According to HSE06 hybrid DFT, tetragonal cesium calcium phosphide (CsCaP) (space group P4/nmm) has a calculated bandgap of 2.37 eV.